Simulation summary

Calculations on Ti2MnZnO6 (R3) with r2SCAN+U, an upper bound yield a polarization switching barrier of 375.0 meV atom⁻¹.
Calculations on TiMnBi2O6 (P21) with r2SCAN, an upper bound yield a polarization switching barrier of 103.9 meV atom⁻¹.